{"formula": "EuKPO₄", "sg": "P2₁/m", "xc": "r2SCAN+rVV10", "density [g/cm³]": 4.35, "energy above competing phases [meV/atom]": 80, "cohesive energy [eV/atom]": 5.45}